At the PBEsol level, Bi1 Eu2 Sb2 (Immm) (-1% strain applied along the [010] axis) shows a length of lattice vector a of 4.428 Å, a lattice parameter b of 7.603 Å, a unit-cell parameter c of 8.774 Å, a mass per unit volume of 8.506 g/cc, a nearest-neighbor distance averaged over all atoms of 3.172 Å and a smallest first-neighbour distance of bismuth of 3.179 Å.
At the PBEsol level, As1 Ga5 P2 Sb2 (Imm2) shows a formation energy from the elements of -0.2 eV atom⁻¹.